compound	symmetry	system	method	remark	result
bulk MgF2	P42/mnm	etch reaction MgF2(s) + 2 CH3SH(g) → Mg(SCH3)2(g) + 2 HF(g)	ωB97M-V//r²SCAN+rVV10	only r2SCAN+rVV10 has a lab check's verdict	overall reaction energy per atom removed 5.59 eV
O-deficient site (V_O) with 2 F added, close to the a-HfO2/a-InGaZnO4 interface	-	at a depth of 0.0 Å in amorphous HfO2 from interface 1	HISS	one site in one model; a metastable level in HSE06; includes a wider rearrangement of the stack; involves a charge at which the stack's own anions bond to each other; the same calculation in HSE06 missed its lab check	transition level above valence band of amorphous InGaZnO4 (+2/+1) 2.59 eV
single Mg atom on free-standing monolayer 1H-MoSe2 with one Se of the top layer substituted by O	-	adsorption from the upper side, 81 sheet atoms per supercell	HSE06+rVV10 on r²SCAN+rVV10 geometries	-	highest filled level relative to the vacuum (on the atom's side) -4.57 eV; lowest empty level relative to the vacuum (on the atom's side) -3.88 eV
oxidative addition reaction Mo(C6H6)(CO)2 + H2O → MoH(C6H6)(OH)(CO)2 in the gas phase	-	-	PBE0-D3(BJ)//ωB97X-D3(BJ)	the same calculation in ωB97M-V missed its lab check on activation energies	activation enthalpy at 298 K (from separated reactants, singlet path) 26.7 kJ/mol
(001)-oriented polar orthorhombic Hf0.5Zr0.5O2 (space group Pca2_1) between short-circuited titanium-terminated TiN(111) electrodes	-	8 cation planes thick, ordered alloy, rock-salt TiN strained to fit the film, abrupt single-domain model, polarization counted from cubic fluorite, with Sc in place of all the outermost cations and 1/2 O removed for each outermost cation at its top interface, at the bottom electrode	PBEsol with a finer k-mesh on r²SCAN+rVV10 geometries	the same calculation in r2SCAN+rVV10 missed its lab check; a band edge may be pinned at the Fermi level; electrons in the film probably pin an interface's barrier; includes any change in the interface's bonding	change in the electron barrier on polarization switching (pointing away from the electrode minus toward it) 0.40 eV
cubic SrTiO3 (Pm-3m) with W on 6.25% of the Ti sites (1.0×10²¹ cm⁻³)	-	periodic array of neutral dopants, at the undoped r2SCAN lattice, no spin-orbit coupling	TASK on r²SCAN geometries	not checked against measurements	dopant scattering potential for electrons (rms matrix element times cell volume, between states 0.80 Å⁻¹ apart and 0.09 eV from the band edge) 82 eV Å³
Ga3AlP4	P-43m, #215	Ge substitutional on Al, ordered compound, μi set to the pure elements	DFT-HSE06	not checked against measurements	formation energy with Fermi level in mid gap 1.57 eV; most stable charge with Fermi level in mid gap 1 e; formation energy with Fermi level at valence band top (charge +1) 0.42 eV; formation energy with Fermi level at valence band top (charge 0) 2.62 eV
β-gallium(III) oxide	-	Se substitutional on O, charge +3, spin 1/2, on the O site with 3 Ga at a mean 1.91 Å, about C1 symmetry, nucleus: Ga with 4 O at 1.81 to 1.89 Å, 3.1 Å from the atom with the most spin	DFT-HSE06	this charge is never the stable one	net spin on the atom (in its Voronoi cell) -0.002 electrons; net s spin on the atom (in its PAW sphere) -0.001 electrons; net p spin on the atom (in its PAW sphere) -0.003 electrons
gaseous SiCl(OH)3	-	name: chlorotrihydroxysilane	binary-encounter-Bethe (BEB) theory on Hartree-Fock orbitals with an ωB97M-V threshold	this method missed its lab check	peak total electron-impact ionization cross section 10.3 Å²
a-In-Ga-O (cation ratio In:Ga = 2:1)	-	O atom (bonded to 1 In and 2 Ga at 1.88 to 2.14 Å), defect-free quenched configuration #4	HSE06 on r²SCAN geometries	such values missed their lab check; a learned potential made the glass	quadrupole coupling C_Q of ¹⁷O 3.91 MHz
(2×1)-reconstructed Si(100) surface with each dimer atom capped by a single Cl	-	etch step (*Si)2(*SiCl)Si• + PF5(g) → (*Si)2(*SiCl)SiF + PF4(g) (the dangling bond taking F from PF5), 1.18 nm² slab model	RPBE//r²SCAN+rVV10	r2SCAN+rVV10 missed its lab check on barriers; semilocal DFT tends to lower or remove radicals' barriers	activation barrier (from the adsorbed state) 0.86 eV; transition-state energy (relative to the separated reactants) 0.97 eV; reverse barrier (from the adsorbed products) 1.28 eV; overall barrier (largest rise from any state to a later one, desorption included) 0.97 eV
sapphire (aluminum oxide)	-	Ta interstitial, M_tot = 2 μ_B at q = -1, M_tot = 1 μ_B at q = -2, metastable state at q = -1	HISS	one charge is never the lowest (negative U); such values missed their lab check	emission width at 0 K (electron capture at charge -1) 0.65 eV; emission width at 0 K (hole capture at charge -2) 0.66 eV
cubic indium(III) oxide	-	Zr substitutional on In paired with a F interstitial, charge +1, spin 1/2, on the In site with 6 O at a mean 2.19 Å, about C1 symmetry, nucleus: In with 6 O at 2.09 to 2.23 Å, 2.13 Å from the atom with the most spin	DD-PBE0 on HSE06 geometries	a lower, rearranged state exists; the isotropic part lacks core polarization	isotropic ¹¹⁵In hyperfine coupling a -94.3 MHz; axial ¹¹⁵In hyperfine coupling b (A∥ = a + 2b) -2.13 MHz
clean Cu(111) surface	-	In atom (bonded to 3 Cu of the surface) of reacted InI3 (split into In (on Cu) and 3 × I (on Cu)), adsorption density 1.14 nm⁻²	r²SCAN ΔSCF on r²SCAN+rVV10 geometries	its lab check passed, but had no case like this; its calibration, in a metal, may not carry over; other products may be lower	core-level In 3d5/2 binding energy (from the Fermi level, calibrated to one measured line) 444.12 eV
additional Ir atom in phosphosilicate glass (PSG) containing one P atom for every eight Si atoms	-	q = +1 e, Fermi level in mid-gap, arithmetic mean over the global-minimum sites of the cells	DD-PBE0 on r²SCAN geometries	not checked against measurements; the glass is a bond-switching model	solution energy (against a free Ir atom) -1.72 eV
In-Ga-Zn oxide (amorphous, 2:1:2 metal atomic ratio)	-	O atom (bonded to 2 In, 1 Ga and 1 Zn; 3.81 Å from the defect) at interstitial H (charge +1; as a hydroxyl; nearest metals Ga at 2.4 Å, Zn at 2.4 Å, Ga at 2.9 Å, Zn at 3.0 Å and In at 3.3 Å)	HSE06 on r²SCAN geometries	such values missed their lab check; a learned potential made the glass	quadrupole coupling C_Q of ¹⁷O 2.88 MHz